{"formula": "InSb", "sg": "F-43m", "case": "on the lattice of GaSb", "xc": "DFT (r2SCAN)", "modulus of rigidity (Hill average) [GPa]": 19.15, "Young's modulus E in the Hill approximation [GPa]": 54.11, "elastic stiffness coefficient c11 [GPa]": 118.2, "elastic stiffness coefficient c12 [GPa]": 95.44, "elastic stiffness coefficient c44 [GPa]": 27.16, "expt.": "unstrained InSb (zincblende, F-43m): shear modulus = 24.2 GPa (isotropic polycrystal average), Young's modulus = 61.9 GPa (isotropic polycrystal average)"}
{"formula": "Sb7GaAs8", "sg": "Pm", "xc": "PET-MAD-S 1.6 (machine-learned potential)", "modulus of rigidity (Hill average) [GPa]": 19.34, "Young's modulus E in the Hill approximation [GPa]": 49.40, "Poisson's ratio (Hill)": 0.277, "v_L (polycrystal) [km/s]": 3.192, "aggregate shear-wave velocity V_S [km/s]": 1.773, "Debye temperature Θ_D from the average sound velocity [K]": 199.3}
{"formula": "S (elemental sulfur)", "sg": "P3221", "xc": "DFT-PBEsol", "modulus of rigidity (Hill average) [GPa]": 7.40, "Young's modulus E in the Hill approximation [GPa]": 18.68, "elastic stiffness coefficient c11 [GPa]": 8.66, "elastic stiffness coefficient c12 [GPa]": 3.43, "elastic stiffness coefficient c13 [GPa]": 9.22, "expt.": "S (Fddd): Young's modulus = 19.5 GPa; S (orthorhombic, Fddd): shear modulus = 5.3 GPa (single crystal, 298 K, isotropic average)"}
{"formula": "Si6CSn5", "sg": "Cm", "xc": "PET-OMat-S (machine-learned potential)", "modulus of rigidity (Hill average) [GPa]": 8.40, "Young's modulus E in the Hill approximation [GPa]": 23.46}
{"formula": "HfZn3", "sg": "I4/mmm", "xc": "MACE-MPA-0 (machine-learned potential)", "modulus of rigidity (Hill average) [GPa]": 49.40, "Young's modulus E in the Hill approximation [GPa]": 127.7, "elastic stiffness coefficient c11 [GPa]": 164.9, "elastic stiffness coefficient c12 [GPa]": 86.79, "elastic stiffness coefficient c13 [GPa]": 81.51, "elastic stiffness coefficient c33 [GPa]": 114.7}
{"formula": "Th5Sb3", "sg": "P63/mcm", "xc": "SevenNet-l3i5 (machine-learned potential)", "modulus of rigidity (Hill average) [GPa]": 21.40, "Young's modulus E in the Hill approximation [GPa]": 58.43, "elastic stiffness coefficient c11 [GPa]": 121.9, "elastic stiffness coefficient c12 [GPa]": 70.82, "elastic stiffness coefficient c13 [GPa]": 41.01, "elastic stiffness coefficient c33 [GPa]": 108.2}
{"formula": "SnCd3S4", "sg": "Cmmm", "xc": "SevenNet-l3i5 (machine-learned potential)", "modulus of rigidity (Hill average) [GPa]": 22.05, "Young's modulus E in the Hill approximation [GPa]": 59.54, "Poisson's ratio (Hill)": 0.350, "v_L (polycrystal) [km/s]": 4.143, "aggregate shear-wave velocity V_S [km/s]": 1.991, "Debye temperature Θ_D from the average sound velocity [K]": 238.6}
{"formula": "ordered Ga0.5Al0.5P", "sg": "P-4m2", "case": "on the lattice of GaAlAs2", "xc": "PET-OMAD-S+D3(BJ) (machine-learned potential)", "modulus of rigidity (Hill average) [GPa]": 42.17, "Young's modulus E in the Hill approximation [GPa]": 99.42, "elastic stiffness coefficient c11 [GPa]": 114.7, "elastic stiffness coefficient c12 [GPa]": 8.89, "elastic stiffness coefficient c13 [GPa]": 31.27, "elastic stiffness coefficient c33 [GPa]": 92.31}
{"formula": "CuPt-ordered In2PAs", "sg": "R3m", "xc": "DFT-PBEsol", "remark": "doubtful", "modulus of rigidity (Hill average) [GPa]": 28.31, "Young's modulus E in the Hill approximation [GPa]": 73.27, "elastic stiffness coefficient c11 [GPa]": 103.4, "elastic stiffness coefficient c12 [GPa]": 42.27, "elastic stiffness coefficient c13 [GPa]": 33.04, "elastic stiffness coefficient c33 [GPa]": 110.1}
{"formula": "In2AlBAs4", "sg": "Cm", "xc": "PET-OMAD-S (machine-learned potential)", "modulus of rigidity (Hill average) [GPa]": 32.83, "Young's modulus E in the Hill approximation [GPa]": 84.66, "Poisson's ratio (Hill)": 0.289, "Vickers hardness (empirical model) [GPa]": 4.957, "v_L (polycrystal) [km/s]": 4.628, "aggregate shear-wave velocity V_S [km/s]": 2.519}
{"formula": "GaB4N5", "sg": "R3m", "xc": "PET-MAD-S 1.6 (machine-learned potential)", "modulus of rigidity (Hill average) [GPa]": 241.1, "Young's modulus E in the Hill approximation [GPa]": 573.0, "elastic stiffness coefficient c11 [GPa]": 635.1, "elastic stiffness coefficient c12 [GPa]": 129.9, "elastic stiffness coefficient c13 [GPa]": 94.54, "elastic stiffness coefficient c33 [GPa]": 868.4}
{"formula": "ordered InP0.75Sb0.25", "sg": "R3m", "xc": "DFT-PBEsol", "modulus of rigidity (Hill average) [GPa]": 24.17, "Young's modulus E in the Hill approximation [GPa]": 63.68, "elastic stiffness coefficient c11 [GPa]": 92.82, "elastic stiffness coefficient c12 [GPa]": 46.38, "elastic stiffness coefficient c13 [GPa]": 33.92, "elastic stiffness coefficient c33 [GPa]": 108.8}
{"formula": "Cd4AgGaO6", "sg": "P2/m", "xc": "MACE-MPA-0 (machine-learned potential)", "modulus of rigidity (Hill average) [GPa]": 23.28, "Young's modulus E in the Hill approximation [GPa]": 64.50, "Poisson's ratio (Hill)": 0.385, "v_L (polycrystal) [km/s]": 4.041, "aggregate shear-wave velocity V_S [km/s]": 1.747, "Debye temperature Θ_D from the average sound velocity [K]": 249.1}
{"formula": "ordered Mg0.75Zn0.25O", "sg": "P4/mmm", "xc": "PET-OMAD-S (machine-learned potential)", "modulus of rigidity (Hill average) [GPa]": 113.1, "Young's modulus E in the Hill approximation [GPa]": 278.2, "energy relative to the Pm-3m phase [meV per atom]": 3.34}
{"formula": "TaVN2", "sg": "Pmm2", "xc": "PET-OMat-S (machine-learned potential)", "modulus of rigidity (Hill average) [GPa]": 223.4, "Young's modulus E in the Hill approximation [GPa]": 547.3, "Poisson's ratio (Hill)": 0.225, "v_L (polycrystal) [km/s]": 7.580, "aggregate shear-wave velocity V_S [km/s]": 4.516, "Debye temperature Θ_D from the average sound velocity [K]": 694.3}
{"formula": "Nb2CN", "sg": "P4/mmm", "xc": "SevenNet-0 (machine-learned potential)", "modulus of rigidity (Hill average) [GPa]": 117.2, "Young's modulus E in the Hill approximation [GPa]": 312.2, "elastic stiffness coefficient c11 [GPa]": 455.3, "elastic stiffness coefficient c12 [GPa]": 323.6, "elastic stiffness coefficient c13 [GPa]": 152.3, "elastic stiffness coefficient c33 [GPa]": 629.9}
{"formula": "CdS (cadmium(II) sulfide)", "sg": "P63mc", "case": "on the lattice of CdSe", "xc": "DFT (LDA)", "modulus of rigidity (Hill average) [GPa]": 20.55, "Young's modulus E in the Hill approximation [GPa]": 51.80, "elastic stiffness coefficient c11 [GPa]": 65.28, "elastic stiffness coefficient c12 [GPa]": 24.46, "elastic stiffness coefficient c13 [GPa]": 18.14, "expt.": "unstrained CdS (P63mc): shear modulus = 15 GPa, Young's modulus = 45 GPa; unstrained CdS (hexagonal, P63mc): C12 = 53.21 GPa (single crystal, 298 K), C13 = 45.67 GPa (single crystal, 298 K); unstrained CdS (wurtzite, P63mc): C11 = 83.1 GPa"}
{"formula": "IrVO4", "sg": "P-421m", "xc": "SevenNet-l3i5 (machine-learned potential)", "remark": "doubtful: it relaxed to a cell whose proportions differ from the given one's by over 8%", "modulus of rigidity (Hill average) [GPa]": 76.59, "Young's modulus E in the Hill approximation [GPa]": 205.3, "elastic stiffness coefficient c11 [GPa]": 257.0, "elastic stiffness coefficient c12 [GPa]": 201.0, "elastic stiffness coefficient c13 [GPa]": 161.0, "elastic stiffness coefficient c33 [GPa]": 383.6}
{"formula": "Zr2N2O", "sg": "I4/mmm", "xc": "DFT-PBE", "modulus of rigidity (Hill average) [GPa]": 38.98, "Young's modulus E in the Hill approximation [GPa]": 107.5, "Poisson's ratio (Hill)": 0.379, "v_L (polycrystal) [km/s]": 6.916, "aggregate shear-wave velocity V_S [km/s]": 3.051}
{"formula": "hexagonal gadolinium(III) oxide", "xc": "DFT-PBE", "modulus of rigidity (Hill average) [GPa]": 40.06, "Young's modulus E in the Hill approximation [GPa]": 109.2, "elastic stiffness coefficient c11 [GPa]": 225.2, "elastic stiffness coefficient c12 [GPa]": 131.9, "elastic stiffness coefficient c13 [GPa]": 89.66, "elastic stiffness coefficient c33 [GPa]": 160.5, "expt.": "Gd2O3 (monoclinic, C2/m): shear modulus = 58 GPa (polycrystal, 293 K, zero porosity, read from graph); Gd2O3 (phase not stated): Young's modulus = 124 GPa (ceramic, containing about 2% Tb, sintered at 1500 C)"}
{"formula": "Ba2GaSbO6", "sg": "P4/mmm", "xc": "DFT-PBEsol", "modulus of rigidity (Hill average) [GPa]": 95.72, "Young's modulus E in the Hill approximation [GPa]": 234.8, "elastic stiffness coefficient c11 [GPa]": 282.7, "elastic stiffness coefficient c12 [GPa]": 91.35, "elastic stiffness coefficient c13 [GPa]": 87.77, "elastic stiffness coefficient c33 [GPa]": 205.1}
{"formula": "CoCuSi2", "sg": "Pmc21", "xc": "MACE-MPA-0 (machine-learned potential)", "modulus of rigidity (Hill average) [GPa]": 56.84, "Young's modulus E in the Hill approximation [GPa]": 150.3}
{"formula": "Cu2HgSnSe4", "sg": "I-4", "xc": "SevenNet-l3i5 (machine-learned potential)", "modulus of rigidity (Hill average) [GPa]": 16.00, "Young's modulus E in the Hill approximation [GPa]": 43.63, "elastic stiffness coefficient c11 [GPa]": 66.68, "elastic stiffness coefficient c12 [GPa]": 46.74, "elastic stiffness coefficient c13 [GPa]": 46.61, "elastic stiffness coefficient c33 [GPa]": 65.75}
{"formula": "TiNbN2", "sg": "Pmm2", "xc": "MACE-MPA-0 (machine-learned potential)", "modulus of rigidity (Hill average) [GPa]": 143.3, "Young's modulus E in the Hill approximation [GPa]": 375.6, "Poisson's ratio (Hill)": 0.311, "v_L (polycrystal) [km/s]": 8.788, "aggregate shear-wave velocity V_S [km/s]": 4.605, "Debye temperature Θ_D from the average sound velocity [K]": 703.2}